* Y3Ge5/ZnS(001) interface: r2SCAN meta-GGA interfacial energy γ -0.300 J/m2
* CoSi on In2AsP(110): r2SCAN meta-GGA interfacial energy γ 1.67 J/m2
* YAs/Ge(111) interface: r2SCAN meta-GGA interfacial energy γ 0.230 J/m2
* Sr/InAs(110) interface: r2SCAN meta-GGA interfacial energy γ -3.03 J/m2
* Gd3Si5/Si(111) interface: r2SCAN meta-GGA interfacial energy γ 0.281 J/m2
* V5Si3/Ge(001) interface: r2SCAN meta-GGA interfacial energy γ 1.53 J/m2
* Ho/InAs(001) interface: r2SCAN meta-GGA interfacial energy γ -3.45 J/m2
* Rh2Si/Si(110) interface: r2SCAN meta-GGA interfacial energy γ 0.129 J/m2
* Gd3Si5/InAs(110) interface: r2SCAN meta-GGA interfacial energy γ -0.238 J/m2
* YSi/Si(001) interface: r2SCAN meta-GGA interfacial energy γ 0.922 J/m2
* TaC on GaP(001): r2SCAN meta-GGA interfacial energy γ 0.962 J/m2
* PtSi/ZnS(110) interface: r2SCAN meta-GGA interfacial energy γ 0.969 J/m2
* ErSi/BeTe(110) interface: r2SCAN meta-GGA interfacial energy γ -0.446 J/m2
* Re on Cd2SeTe(110): r2SCAN meta-GGA interfacial energy γ 1.55 J/m2
* Yb3Si5/SiGe(001) interface: r2SCAN meta-GGA interfacial energy γ 0.573 J/m2
* PtSi/SiGe(110) interface: r2SCAN meta-GGA interfacial energy γ 0.861 J/m2
* PdCoO2/Si(111) interface: r2SCAN meta-GGA interfacial energy γ -5.33 J/m2
* WC/GaAs(110) interface: r2SCAN meta-GGA interfacial energy γ 2.65 J/m2
* Mo/Ga2AsSb(110) interface: r2SCAN meta-GGA interfacial energy γ 1.33 J/m2
* Ga/Ge(110) interface: r2SCAN meta-GGA interfacial energy γ 0.569 J/m2
* Cu/InAs(001) interface: r2SCAN meta-GGA interfacial energy γ 1.03 J/m2
* Ag/AlP(001) interface: r2SCAN meta-GGA interfacial energy γ 1.20 J/m2
* V5Si3/Si(110) interface: r2SCAN meta-GGA interfacial energy γ 1.62 J/m2
* Al on SiGe(001): r2SCAN meta-GGA interfacial energy γ 0.924 J/m2
* Zr2Si/Si(001) interface: r2SCAN meta-GGA interfacial energy γ 0.677 J/m2
* ErAs/Ge(111) interface: r2SCAN meta-GGA interfacial energy γ 0.280 J/m2
* YAs/BeTe(110) interface: r2SCAN meta-GGA interfacial energy γ -0.200 J/m2
* CoSi/AlGaAs2(001) interface: r2SCAN meta-GGA interfacial energy γ 1.88 J/m2
* V/InGaAs2(001) interface: r2SCAN meta-GGA interfacial energy γ 0.146 J/m2
* Cd/CdS(0001) interface: r2SCAN meta-GGA interfacial energy γ 0.285 J/m2
* Ti5Ge3 on Si(001): r2SCAN meta-GGA interfacial energy γ 0.594 J/m2
* Bi on Ga2AsSb(110): r2SCAN meta-GGA interfacial energy γ 0.443 J/m2